Relaxed structures from a DFT study of interstitial O near the interface of amorphous Al2O3 on amorphous In3GaZn2O8

They can include metastable forms and reference structures, such as a clean host or a free molecule. Learned potentials proposed many of the starting structures, and made any amorphous part.

A periodic cell (Al52Ga10In30O159Zn20, charge -1, net moment 1 μB), relaxed in r2SCAN:
271
Lattice="11 0 0 0 11 0 0 0 26.1985" pbc="T T T"
O 0.387 10.136 0.206
In 8.309 3.517 0.292
O 7.536 9.43 0.251
In 2.537 3.742 0.591
O 5.581 7.114 0.616
Zn 6.893 0.179 0.838
Zn 3.566 0.368 0.78
Ga 5.739 5.223 1.039
O 9.272 5.193 0.976
O 5.964 3.176 1.147
In 3.502 7.447 1.101
In 9.397 9.145 1.12
O 1.353 7.774 1.187
O 3.856 5.203 1.408
In 0.124 6.065 1.439
Zn 0.031 2.494 1.58
O 9.165 2.281 1.705
O 3.287 9.696 1.734
O 3.295 2.061 1.919
Zn 1.349 9.75 1.961
O 1.047 4.008 2.278
O 9.429 7.505 2.435
O 5.837 0.105 2.47
O 0.853 0.844 2.545
O 8.84 10.561 2.573
Zn 8.466 5.72 2.669
In 5.332 2.13 2.8
O 6.538 5.61 2.752
O 3.953 7.267 3.164
Zn 4.105 5.176 3.401
Ga 10.331 0.144 3.484
Ga 2.329 1.575 3.465
Zn 8.846 2.76 3.521
O 0.572 6.539 3.629
O 0.232 9.48 3.627
In 4.293 9.479 3.566
O 7.154 1.977 3.95
O 9.436 4.529 4.011
Ga 10.18 7.748 4.138
O 4.703 3.53 4.213
O 6.158 8.92 4.21
In 7.263 10.706 4.172
O 3.517 0.383 4.277
In 0.642 4.45 4.316
Zn 2.324 7.137 4.288
O 10.025 1.53 4.601
In 6.414 6.879 4.561
O 2.656 5.303 4.824
O 1.765 2.597 4.89
O 8.532 7.144 5.041
O 2.952 8.732 5.217
Zn 1.183 9.508 5.363
In 6.308 2.882 5.64
O 8.83 10.171 5.591
O 6.844 4.999 5.686
O 10.846 8.122 5.905
Zn 4.284 0.511 6.047
O 6.316 0.492 5.981
In 8.953 5.011 6.062
In 3.147 3.907 6.195
O 0.105 4.859 6.306
O 5.155 6.94 6.27
In 9.168 1.056 6.473
Zn 1.186 1.598 6.52
O 4.505 2.382 6.618
O 8.134 2.958 6.746
In 8.87 8.42 6.867
O 1.199 10.665 6.859
Zn 0.385 6.583 7.068
In 3.889 8.269 7.128
Zn 5.862 5.495 7.325
O 10.626 1.976 7.525
O 4.283 10.313 7.612
O 2.12 2.857 7.728
O 9.368 6.438 7.662
O 1.789 7.767 7.867
O 7.153 8.742 8.008
In 6.419 10.763 7.996
O 4.175 4.726 8.08
Ga 0.939 9.479 8.213
O 8.354 0.547 8.368
In 3.984 2.553 8.709
O 10.181 9.166 8.789
O 5.943 1.721 8.898
In 7.781 2.776 8.851
O 6.838 4.822 8.909
In 0.387 3.034 9.099
O 4.356 8.052 9.249
Zn 8.643 5.605 9.261
O 9.453 3.855 9.688
Zn 2.3 7.498 9.815
O 1.8 9.66 9.845
In 3.938 10.12 9.883
O 3.233 1.085 10.001
In 6.563 8.19 9.952
In 9.279 0.067 10.149
In 4.842 5.184 10.063
O 6.064 10.238 10.184
Ga 10.178 8.061 10.348
O 10.844 1.362 10.383
O 1.855 3.747 10.376
O 8.519 7.22 10.398
O 0.545 6.904 10.612
Zn 1.476 0.438 10.681
O 4.633 3.233 10.722
Zn 5.962 1.591 10.903
O 7.961 1.657 10.85
O 3.217 6.296 11.057
O 6.027 6.491 11.139
O 9.89 9.536 11.514
Ga 2.995 2.747 11.57
In 9.25 2.926 11.835
In 1.44 5.305 11.851
O 3.729 9.531 12.005
Zn 7.905 6.384 12.126
O 2.079 1.3 12.329
In 4.493 7.467 12.297
O 10.881 3.953 12.406
O 7.952 4.514 12.502
O 6.259 8.557 12.642
O 5.314 1.207 12.666
Zn 5.529 10.328 12.813
O 2.882 4.061 12.863
O 9.985 1.363 13.292
Ga 9.926 8.997 13.306
O 8.717 7.596 13.442
Ga 0.807 1.44 13.613
In 2.448 9.459 13.645
O 0.612 8.374 13.748
O 0.889 5.663 13.998
O 3.412 7.544 14.001
O 5.678 3.936 14.083
Al 10.932 4.223 14.132
Ga 5.868 2.097 14.154
Al 7.53 4.247 14.206
O 7.676 2.435 14.449
Zn 3.834 4.452 14.395
In 7.13 8.425 14.578
O 1.29 10.942 14.565
O 6.38 10.392 14.652
O 0.835 2.861 14.777
O 9.404 9.918 14.847
O 9.379 4.533 14.881
Al 0.717 7.072 14.96
In 9.086 1.073 15.204
O 7.266 5.79 15.235
O 3.051 9.406 15.713
O 5.197 1.532 15.836
O 4.04 5.784 15.888
O 10.164 7.209 15.867
Al 3.629 7.645 15.855
O 5.607 7.679 15.942
Al 8.942 5.887 15.955
Al 6.109 0.039 16.241
O 3.019 3.513 16.24
O 1.916 6.9 16.207
Al 5.786 5.831 16.326
Al 9.738 8.921 16.322
Al 1.782 10.526 16.261
Al 1.104 2.684 16.545
O 10.219 2.146 16.746
Al 2.394 5.194 16.689
O 8.049 8.463 16.653
O 7.764 0.429 16.801
O 1.907 1.152 16.894
Al 4.531 2.835 16.904
O 5.784 4.113 16.929
O 0.265 9.691 16.946
O 0.731 4.378 17.055
O 5.478 9.848 17.38
O 8.719 5.054 17.48
Al 6.493 8.254 17.506
Al 9.409 3.451 17.611
O 3.847 7.788 17.855
O 6.517 6.364 18.002
O 7.774 2.827 18.118
O 2.571 10.276 18.207
Al 6.883 4.403 18.346
Al 7.821 1.13 18.421
O 4.197 1.92 18.377
O 2.57 5.336 18.448
Al 4.078 9.437 18.353
Al 2.5 1.137 18.698
Al 0.829 9.626 18.681
O 1.383 2.591 18.823
Al 1.099 4.411 19.01
Al 2.736 6.981 18.953
O 6.405 0.497 19.236
O 1.341 8.01 19.182
O 10.115 3.486 19.263
O 6.814 8.543 19.256
O 10.167 9.107 19.304
O 9.298 0.858 19.383
O 5.269 4.317 19.462
O 0.015 5.755 19.466
O 0.774 0.223 19.578
Al 10.857 1.863 19.574
Al 7.239 6.819 19.729
Al 10.685 7.455 19.935
Al 5.03 1.522 19.953
O 7.619 4.833 19.962
Al 9.427 5.087 20.052
O 8.951 6.89 20.081
O 4.503 9.366 20.153
Al 6.35 9.96 20.344
Al 9.464 10.341 20.3
O 3.326 0.889 20.405
O 3.454 6.799 20.55
O 1.82 4.331 20.877
O 5.977 6.472 20.943
O 5.941 2.743 20.972
O 7.958 10.203 21.115
Al 6.02 4.643 21.154
O 0.411 1.916 21.309
Al 4.821 7.782 21.307
Al 0.935 0.204 21.475
O 5.509 0.326 21.456
Al 3.77 10.483 21.517
Al 2.959 5.486 21.605
O 0.175 7.427 21.65
O 2.054 9.841 21.575
O 9.793 4.701 21.764
O 10.399 10.412 21.773
O 6.147 8.811 21.997
Al 1.39 3.111 22.074
O 4.345 4.553 22.206
Al 6.442 1.641 22.29
Al 1.714 8.156 22.41
Al 0.185 5.763 22.574
O 3.629 8.311 22.593
O 8.137 2.126 22.696
Al 7.57 9.505 22.684
O 7.112 4.75 22.778
O 1.96 6.325 22.795
Al 8.674 3.877 22.872
O 2.773 2.378 22.962
O 0.731 4.075 23.33
O 3.925 10.887 23.364
O 0.978 0.418 23.482
Al 4.138 3.376 23.497
O 9.006 8.86 23.497
Al 10.476 9.993 23.47
O 7.03 10.988 23.649
O 5.565 2.323 23.699
Al 2.614 0.881 23.908
O 0.758 8.798 23.89
O 10.2 5.969 24.035
O 5.014 6.422 24.084
Al 8.36 1.23 24.248
Al 6.546 5.694 24.178
Al 4.122 7.87 24.212
Al 5.365 10.747 24.386
O 9.27 3.53 24.532
Al 9.309 7.368 24.489
O 9.789 0.28 24.604
O 7.585 7.04 24.809
O 5.373 9.044 24.83
Al 10.959 4.145 24.895
O 3.998 3.378 25.279
Al 0.472 0.723 25.376
O 2.812 8.046 25.364
O 2.301 0.799 25.599
Al 5.667 2.57 25.601
O 6.567 4.557 25.552
O 7.436 1.746 25.664
Al 1.018 8.449 25.658
O 0.332 2.474 25.814
Al 6.554 8.136 25.801
O 5.166 0.728 25.859
O 10.245 7.857 25.891
O 1.056 5.042 25.991

A periodic cell (Al52Ga10In30O159Zn20, net moment 2 μB), relaxed in r2SCAN:
271
Lattice="11 0 0 0 11 0 0 0 26.1985" pbc="T T T"
O 0.382 10.129 0.21
In 8.316 3.509 0.299
O 7.536 9.43 0.256
In 2.546 3.749 0.595
O 5.591 7.114 0.635
Zn 6.883 0.176 0.833
Zn 3.566 0.368 0.776
Ga 5.746 5.223 1.043
O 9.268 5.185 0.995
In 3.508 7.447 1.103
In 9.398 9.146 1.115
O 5.969 3.177 1.157
O 1.357 7.772 1.191
O 3.863 5.205 1.419
In 0.116 6.073 1.426
Zn 0.041 2.496 1.575
O 9.178 2.271 1.713
O 3.29 9.698 1.735
O 3.308 2.061 1.924
Zn 1.352 9.74 1.96
O 1.058 4.003 2.28
O 9.42 7.51 2.439
O 5.842 0.098 2.482
O 0.861 0.844 2.544
O 8.844 10.555 2.582
Zn 8.465 5.718 2.681
In 5.339 2.13 2.806
O 6.534 5.603 2.774
O 3.956 7.277 3.173
Zn 4.117 5.18 3.405
Ga 10.341 0.144 3.472
Ga 2.338 1.569 3.459
Zn 8.863 2.749 3.526
O 0.57 6.544 3.626
O 0.238 9.48 3.633
In 4.295 9.482 3.562
O 7.165 1.976 3.953
O 9.442 4.52 4.021
Ga 10.18 7.752 4.134
O 4.708 3.529 4.236
In 7.268 10.697 4.164
O 3.524 0.384 4.284
In 0.649 4.463 4.307
Zn 2.322 7.145 4.282
O 6.141 8.925 4.265
O 10.043 1.511 4.62
In 6.414 6.876 4.564
O 2.659 5.307 4.819
O 1.78 2.595 4.891
O 8.53 7.129 5.045
O 2.935 8.745 5.228
Zn 1.17 9.518 5.378
In 6.326 2.869 5.648
O 8.821 10.148 5.596
O 6.853 4.984 5.717
O 10.841 8.12 5.906
Zn 4.312 0.502 6.04
O 6.349 0.511 5.994
In 8.968 5.007 6.064
In 3.174 3.891 6.16
O 0.123 4.865 6.304
O 5.131 6.897 6.263
In 9.166 1.019 6.469
Zn 1.169 1.629 6.497
O 4.512 2.369 6.63
O 8.166 2.946 6.757
In 8.87 8.401 6.869
O 1.062 10.711 6.863
Zn 0.396 6.587 7.064
In 3.891 8.263 7.117
Zn 5.855 5.481 7.332
O 10.606 2.135 7.439
O 4.292 10.305 7.599
O 2.105 2.844 7.726
O 9.375 6.423 7.669
O 1.785 7.786 7.859
O 7.146 8.729 7.992
In 6.437 10.756 7.997
O 4.167 4.705 8.079
Ga 0.918 9.485 8.218
O 8.384 0.554 8.374
In 3.993 2.537 8.708
O 10.168 9.151 8.792
O 5.956 1.712 8.903
In 7.786 2.769 8.86
O 6.827 4.815 8.906
In 0.385 3.067 9.131
O 4.363 8.037 9.231
Zn 8.637 5.6 9.263
O 9.446 3.851 9.703
Zn 2.291 7.506 9.81
O 1.812 9.649 9.834
In 6.562 8.175 9.936
In 3.955 10.099 9.872
O 3.26 1.063 9.983
In 4.822 5.184 10.072
In 9.273 0.061 10.179
O 10.891 1.306 10.25
O 6.082 10.227 10.173
O 1.871 3.768 10.374
O 8.512 7.214 10.397
Ga 10.17 8.055 10.351
O 0.539 6.898 10.603
Zn 1.512 0.43 10.667
O 4.63 3.227 10.719
Zn 5.959 1.567 10.903
O 7.968 1.655 10.859
O 3.209 6.308 11.052
O 6.019 6.491 11.133
O 9.892 9.53 11.518
Ga 2.999 2.771 11.584
In 9.198 2.948 11.887
In 1.432 5.323 11.861
O 3.737 9.532 12.001
Zn 7.892 6.408 12.136
O 2.068 1.324 12.305
In 4.494 7.462 12.304
O 10.876 3.941 12.395
O 7.924 4.538 12.506
O 5.31 1.2 12.664
O 6.256 8.552 12.652
Zn 5.52 10.32 12.832
O 2.889 4.09 12.863
O 9.985 1.353 13.266
Ga 9.928 9.003 13.314
O 8.716 7.606 13.446
Ga 0.804 1.443 13.603
In 2.449 9.452 13.643
O 0.612 8.375 13.745
O 0.874 5.67 13.987
O 3.409 7.539 14.001
Ga 5.87 2.096 14.149
O 5.671 3.933 14.088
Al 10.926 4.225 14.126
Al 7.515 4.26 14.213
O 7.685 2.438 14.407
Zn 3.832 4.454 14.412
O 1.299 10.948 14.55
In 7.132 8.426 14.592
O 6.381 10.396 14.65
O 0.831 2.863 14.767
O 9.371 4.538 14.869
O 9.406 9.927 14.851
Al 0.713 7.075 14.961
In 9.083 1.076 15.197
O 7.263 5.799 15.239
O 3.053 9.409 15.706
O 5.2 1.537 15.83
O 4.042 5.792 15.897
O 10.16 7.215 15.867
Al 3.629 7.649 15.86
O 5.607 7.687 15.947
Al 8.943 5.889 15.955
Al 6.107 0.043 16.242
O 3.023 3.52 16.227
O 1.913 6.9 16.203
Al 5.785 5.839 16.337
Al 9.739 8.928 16.329
Al 1.786 10.532 16.254
Al 1.096 2.686 16.539
O 10.213 2.154 16.733
Al 2.395 5.197 16.691
O 8.049 8.475 16.657
O 7.761 0.441 16.794
O 1.909 1.159 16.883
Al 4.534 2.84 16.898
O 5.787 4.118 16.93
O 0.27 9.697 16.939
O 0.734 4.38 17.051
O 5.479 9.853 17.382
O 8.725 5.056 17.478
Al 6.494 8.261 17.512
Al 9.404 3.45 17.614
O 3.844 7.796 17.853
O 6.518 6.368 18.007
O 7.771 2.83 18.122
O 2.573 10.283 18.2
Al 7.82 1.132 18.42
O 4.199 1.928 18.371
Al 6.879 4.404 18.352
O 2.57 5.338 18.449
Al 4.079 9.443 18.357
Al 2.504 1.142 18.691
Al 0.831 9.631 18.674
O 1.379 2.588 18.816
Al 1.103 4.406 19.009
Al 2.737 6.985 18.951
O 6.405 0.5 19.235
O 1.34 8.014 19.179
O 10.117 3.487 19.262
O 6.814 8.546 19.262
O 10.165 9.108 19.292
O 9.299 0.858 19.379
O 5.266 4.327 19.468
O 0.022 5.754 19.477
O 0.775 0.22 19.578
Al 10.857 1.861 19.576
Al 7.238 6.822 19.733
Al 5.033 1.532 19.95
Al 10.685 7.459 19.921
O 7.62 4.839 19.964
Al 9.427 5.083 20.055
O 8.956 6.89 20.08
O 4.502 9.371 20.156
Al 6.351 9.965 20.348
Al 9.464 10.34 20.296
O 3.328 0.898 20.398
O 3.456 6.801 20.545
O 1.824 4.32 20.87
O 5.942 2.75 20.973
O 5.978 6.476 20.95
O 7.96 10.204 21.117
Al 6.02 4.647 21.162
O 0.411 1.912 21.31
Al 4.82 7.786 21.309
Al 0.935 0.2 21.472
O 5.51 0.334 21.456
Al 3.776 10.501 21.511
Al 2.961 5.479 21.588
O 0.176 7.428 21.644
O 2.064 9.845 21.578
O 9.791 4.697 21.765
O 10.404 10.399 21.768
O 6.143 8.818 22.002
Al 1.395 3.105 22.073
O 4.342 4.557 22.211
Al 6.441 1.648 22.292
Al 1.722 8.167 22.414
Al 0.172 5.75 22.575
O 3.625 8.29 22.603
O 8.136 2.126 22.7
Al 7.57 9.506 22.686
O 7.113 4.752 22.783
O 1.942 6.322 22.767
Al 8.672 3.876 22.878
O 2.775 2.374 22.967
O 0.733 4.072 23.328
O 3.927 10.883 23.363
O 0.976 0.413 23.483
Al 4.136 3.377 23.502
O 9.007 8.859 23.499
Al 10.476 9.994 23.468
O 5.566 2.327 23.703
O 7.029 10.987 23.654
Al 2.614 0.874 23.908
O 0.757 8.794 23.889
O 10.192 5.969 24.03
O 5.012 6.412 24.111
Al 6.548 5.691 24.187
Al 4.127 7.865 24.22
Al 8.358 1.228 24.251
Al 5.366 10.744 24.387
O 9.274 3.525 24.537
Al 9.307 7.367 24.492
O 9.788 0.277 24.605
O 7.585 7.039 24.817
O 5.372 9.042 24.84
Al 10.967 4.124 24.897
O 4 3.379 25.286
Al 0.471 0.716 25.374
O 2.811 8.036 25.366
O 2.299 0.788 25.599
Al 5.671 2.573 25.604
O 6.573 4.553 25.562
O 7.438 1.745 25.671
Al 1.02 8.444 25.658
O 0.335 2.467 25.813
Al 6.555 8.134 25.808
O 5.168 0.727 25.862
O 10.25 7.843 25.897
O 1.053 5.036 25.992

A periodic cell (Al52Ga10In30O159Zn20, charge -2), relaxed in r2SCAN:
271
Lattice="11 0 0 0 11 0 0 0 26.1985" pbc="T T T"
O 0.403 10.111 0.236
In 8.331 3.507 0.284
O 7.535 9.394 0.273
In 2.556 3.729 0.566
O 5.605 7.106 0.662
Zn 3.545 0.346 0.786
Zn 6.872 0.126 0.864
Ga 5.752 5.205 1.038
O 9.294 5.182 1.002
In 3.522 7.429 1.103
In 9.408 9.139 1.111
O 5.946 3.147 1.161
O 1.365 7.751 1.201
O 3.865 5.188 1.409
In 0.142 6.048 1.443
Zn 0.045 2.52 1.568
O 9.183 2.292 1.723
O 3.287 9.679 1.75
O 3.296 2.051 1.925
Zn 1.352 9.713 1.975
O 1.065 4.021 2.286
O 9.424 7.513 2.448
O 5.829 0.077 2.515
O 0.851 0.856 2.539
O 8.835 10.556 2.572
Zn 8.469 5.724 2.668
In 5.325 2.111 2.812
O 6.545 5.58 2.769
O 3.968 7.255 3.174
Zn 4.104 5.163 3.395
Ga 10.331 0.161 3.456
Ga 2.323 1.575 3.464
Zn 8.844 2.768 3.528
O 0.572 6.545 3.644
O 0.227 9.491 3.633
In 4.308 9.479 3.569
O 7.156 1.975 3.954
O 9.44 4.532 4.025
Ga 10.178 7.753 4.143
O 4.698 3.522 4.225
O 6.16 8.911 4.245
In 7.271 10.696 4.181
O 3.503 0.379 4.284
In 0.642 4.455 4.321
Zn 2.332 7.137 4.282
O 10.023 1.524 4.604
In 6.408 6.866 4.556
O 2.658 5.303 4.824
O 1.762 2.599 4.891
O 8.53 7.14 5.052
O 2.953 8.733 5.216
Zn 1.185 9.515 5.357
In 6.31 2.879 5.643
O 8.821 10.168 5.61
O 6.844 4.994 5.695
O 10.845 8.13 5.911
Zn 4.277 0.512 6.046
O 6.312 0.496 5.979
In 8.954 5.016 6.066
In 3.154 3.904 6.186
O 0.109 4.861 6.316
O 5.151 6.931 6.272
In 9.173 1.056 6.473
Zn 1.187 1.601 6.518
O 4.506 2.38 6.622
O 8.139 2.958 6.747
In 8.867 8.417 6.872
O 1.207 10.669 6.858
Zn 0.388 6.588 7.066
In 3.893 8.271 7.122
Zn 5.863 5.495 7.331
O 10.629 1.974 7.527
O 4.284 10.314 7.607
O 2.119 2.863 7.723
O 9.37 6.44 7.668
O 1.792 7.772 7.863
O 7.148 8.743 8.007
In 6.421 10.766 7.986
O 4.176 4.729 8.083
Ga 0.94 9.482 8.208
O 8.354 0.55 8.366
In 3.982 2.561 8.707
In 7.785 2.784 8.849
O 10.182 9.174 8.784
O 5.946 1.729 8.882
O 6.841 4.826 8.913
In 0.387 3.044 9.096
O 4.36 8.061 9.243
Zn 8.644 5.612 9.27
O 9.456 3.863 9.683
Zn 2.302 7.51 9.809
O 1.799 9.663 9.842
In 3.94 10.123 9.876
O 3.235 1.084 9.987
In 6.561 8.203 9.953
In 9.287 0.083 10.145
In 4.843 5.188 10.067
O 6.066 10.255 10.172
Ga 10.179 8.078 10.348
O 10.857 1.368 10.373
O 1.861 3.762 10.365
O 8.519 7.239 10.39
O 0.542 6.913 10.596
Zn 1.485 0.446 10.676
O 4.631 3.235 10.715
O 7.964 1.668 10.84
Zn 5.963 1.561 10.871
O 3.218 6.312 11.05
O 6.025 6.503 11.132
O 9.894 9.556 11.508
Ga 2.994 2.771 11.572
In 9.233 2.939 11.848
In 1.437 5.322 11.837
O 3.736 9.544 11.998
Zn 7.907 6.42 12.125
O 2.078 1.323 12.323
In 4.495 7.477 12.298
O 10.879 3.963 12.383
O 7.951 4.548 12.475
O 5.321 1.208 12.632
O 6.264 8.562 12.635
O 2.887 4.095 12.848
Zn 5.535 10.333 12.829
O 9.971 1.363 13.277
Ga 9.931 9.035 13.309
O 8.722 7.634 13.427
Ga 0.792 1.45 13.6
In 2.455 9.48 13.639
O 0.619 8.396 13.717
O 5.682 3.979 14.023
O 0.882 5.689 13.971
O 3.417 7.566 14
Ga 5.878 2.142 14.089
Al 10.925 4.249 14.108
Al 7.534 4.292 14.187
O 7.685 2.47 14.394
Zn 3.841 4.506 14.381
O 1.28 10.952 14.547
In 7.134 8.426 14.588
O 6.388 10.391 14.65
O 0.808 2.877 14.752
O 9.371 4.574 14.836
Al 0.722 7.099 14.936
O 9.406 9.95 14.851
In 9.063 1.103 15.208
O 7.274 5.834 15.221
O 5.193 1.551 15.735
O 3.046 9.433 15.703
O 10.168 7.252 15.828
O 4.05 5.823 15.892
Al 8.961 5.916 15.945
Al 3.632 7.674 15.868
O 5.606 7.717 15.946
O 3.008 3.555 16.145
Al 6.089 0.068 16.226
O 1.914 6.919 16.186
Al 5.801 5.857 16.334
Al 9.735 8.945 16.326
Al 1.769 10.545 16.255
Al 1.06 2.7 16.523
O 10.193 2.189 16.722
Al 2.393 5.213 16.676
O 8.05 8.487 16.66
O 7.735 0.464 16.809
Al 4.508 2.854 16.788
O 5.779 4.116 16.849
O 1.855 1.171 16.869
O 0.26 9.711 16.945
O 0.744 4.391 17.045
O 5.484 9.892 17.397
O 8.836 5.127 17.471
Al 6.49 8.275 17.518
Al 9.392 3.495 17.612
O 3.834 7.834 17.856
O 6.497 6.365 17.988
O 7.77 2.859 18.067
O 4.148 1.874 18.18
O 2.567 10.305 18.206
Al 7.799 1.171 18.438
Al 6.704 4.304 18.398
O 2.566 5.357 18.433
Al 4.085 9.48 18.381
Al 2.53 1.166 18.669
Al 0.822 9.641 18.683
O 1.377 2.599 18.819
Al 2.728 7.002 18.948
Al 1.104 4.421 19.012
O 1.32 8.017 19.16
O 6.364 0.664 19.311
O 10.099 3.479 19.263
O 6.783 8.556 19.268
O 10.153 9.113 19.298
O 9.288 0.86 19.383
O 5.285 3.886 19.419
O 0.008 5.747 19.497
O 0.775 0.227 19.593
Al 10.858 1.867 19.578
Al 7.194 6.789 19.722
Al 5.05 2.045 19.779
O 7.575 4.811 19.924
Al 10.661 7.453 19.931
Al 9.391 5.078 20.041
O 8.919 6.879 20.077
O 4.509 9.397 20.168
Al 6.322 10.044 20.33
Al 9.45 10.339 20.305
O 3.469 1.055 20.363
O 3.404 6.82 20.554
O 1.834 4.318 20.864
O 5.883 6.366 20.86
Al 5.979 4.511 21.091
O 7.944 10.174 21.116
O 6.004 2.659 21.234
O 0.415 1.915 21.316
Al 4.827 7.757 21.306
Al 0.921 0.203 21.487
Al 3.833 10.633 21.477
O 5.587 0.129 21.646
Al 2.959 5.481 21.608
O 0.182 7.451 21.638
O 2.122 9.918 21.576
O 9.751 4.691 21.768
O 10.396 10.398 21.778
Al 1.412 3.103 22.069
O 6.207 8.61 22.057
O 4.324 4.51 22.204
Al 6.482 1.489 22.381
Al 1.748 8.154 22.399
Al 0.177 5.758 22.546
O 3.625 8.245 22.611
Al 7.563 9.432 22.676
O 8.175 2.045 22.803
O 7.104 4.72 22.796
O 1.941 6.307 22.785
Al 8.648 3.827 22.887
O 2.772 2.347 22.975
O 0.724 4.063 23.309
O 3.884 10.865 23.407
O 0.94 0.414 23.511
Al 4.186 3.299 23.479
O 9.028 8.831 23.49
Al 10.487 9.97 23.478
O 7.064 10.893 23.731
O 5.573 2.196 23.788
Al 2.583 0.858 23.926
O 0.79 8.796 23.89
O 10.253 5.983 24.039
Al 6.556 5.665 24.185
O 5.009 6.371 24.169
Al 4.128 7.831 24.22
Al 8.345 1.115 24.32
Al 5.345 10.716 24.388
Al 9.318 7.351 24.489
O 9.27 3.605 24.557
O 9.792 0.207 24.673
O 7.597 7.02 24.817
Al 10.961 4.183 24.872
O 5.355 9.015 24.857
O 4.017 3.344 25.276
Al 0.458 0.711 25.4
O 2.817 8.014 25.379
O 2.281 0.803 25.623
Al 5.662 2.499 25.638
O 6.599 4.554 25.592
O 7.453 1.7 25.725
Al 1.032 8.426 25.657
O 0.31 2.471 25.811
Al 6.553 8.108 25.802
O 5.17 0.662 25.91
O 10.258 7.843 25.893
O 1.075 5.031 25.989
